Computed values

According to rVV10, substitutional Pb on the Mg site in tetragonal magnesium acetylide (space group P4_2/mnm, tetragonal) (1-in-16 replacement) (remark: doubtful: it includes the strain energy of another functional's geometry) has a substitution energy of 3.89 eV. According to r2SCAN meta-GGA, the (110) surface of WRh8 (space group I4/mmm) (11.4 Å film) has a surface energy of 2.47 J/m². According to HSE06 hybrid DFT, a neutral In-on-Ga antisite (site 2 of 3) in InGa5Sb6 (space group R3) (24-atom cell, from the pure elements) (remark: doubtful: it includes the strain energy of another functional's geometry) has a formation energy of 0.19 eV. At the DFT (PBEsol) level, substitutional Cu on the Co site (site 2 of 2) in tetragonal Fe6Co2Pd3Ni (space group P4mm, tetragonal) (with 25% copper) shows a lattice constant a of 2.630 Å, a lattice constant c of 20.97 Å, a mean distance from the doped site to its 13 nearest neighbours of 2.576 Å and a change in volume per atom of -0.164 %. According to DD-RSH-CAM, monoclinic BaH2I2O7 (space group C2/c, monoclinic) has a calculated widest gap near the Fermi level of 6.614 eV and a calculated gap between filled and empty levels of 6.614 eV. According to HSE06 hybrid DFT, rhombohedral Rb2SrCr2O8 (space group R-3m, rhombohedral) has a formation energy of -2.01 eV per atom. At the HSE06+D3 level, rhombohedral ZrSHCl (space group R3m, rhombohedral) shows an electron effective mass of 0.95 electron masses. At the HSE06 hybrid DFT level, O substituting for N in Mo3N2 (space group R-3m) (1 in 14) shows a substitution energy of -0.84 eV. According to r2SCAN+SOC, a (10-10) slab of hexagonal MoPt5 (space group P-62m, hexagonal) (t_film = 4.1 Å) (remark: doubtful: it includes the strain energy of another functional's geometry) has a surface energy of 2.27 J/m². At the AM05 level, a (11-20) slab of rhombohedral KScSeTe (space group R3m, rhombohedral) (t_film = 4.1 Å) shows an electron affinity of 2.77 eV. According to HSE06 hybrid DFT, substitutional vanadium on the Te site in rhombohedral Li2MnTeO6 (space group R3, rhombohedral) (1-in-4 replacement) (remark: doubtful: the run may have ended in a false, metastable or unconverged electronic or spin state) has a calculated widest gap near the Fermi level of 2.077 eV and a calculated gap between filled and empty levels of 0.000 eV. At the r2SCAN meta-GGA level, monoclinic Ni2AgSn4 (space group C2/m, monoclinic) shows a density of states within about 0.4 eV of the Fermi level of 0.359 states/eV per atom. According to r2SCAN meta-GGA, a (010) slab of orthorhombic V3WRu2 (space group Cmmm, orthorhombic) (t_film = 19.1 Å) has a mean distance to the nearest neighbour of 2.560 Å, a distance between the film's outermost nuclei of 17.04 Å and a shortest distance between two atoms of 2.416 Å. At the DFT (PBEsol) level, the (010) surface of Ga5P4Sb (space group Cm) (5.9 Å film) shows an ionization energy of 5.19 eV. According to DFT (PBEsol), substitutional In on the Cr site in cubic CrIr3 (space group Pm-3m, cubic) (1-in-8 replacement) has a density of states within about 0.4 eV of the Fermi level of 0.766 states/eV per atom, a spin polarisation near the Fermi level of 27.88 %, a net spin moment of the cell of 6.483 μB and a largest spin moment on one atom of 1.655 μB. According to DFT-LDA, triclinic Pb6TeSe3Br4 (space group P1, triclinic) (remark: doubtful: it includes the strain energy of another functional's geometry) has a formation energy of -0.79 eV per atom.